Simulation summary

## Al6 Cu1 in No. 12
PBEsol results
cell volume per atom: 15.4 Å³ per atom

## ordered AgAlS₀.₅Te₁.₅ in No. 1
HSE12 results
calculated E_gap: 2.40 eV

## BaSr2Fe2O6 in I4/mmm, (101) surface, 3.8 Å film
rigid-ion Morse (force field) results
remark: not the ground state
surface energy γ: 1.10 J m⁻²

## high-pressure delta-V₂O₅, ruthenium-on-vanadium substitution (Ru_V), substitution level 1/8
BLYP results
total spin moment ms of the cell: 3 μ_B
maximum local spin moment: 1.487 μ_B